First-principles data

- TiInSe2 (space group R-3m): r2SCAN resistivity times mean free path along worst axis 44.4 ×10⁻¹⁶ Ω m², spin polarisation of current 9 %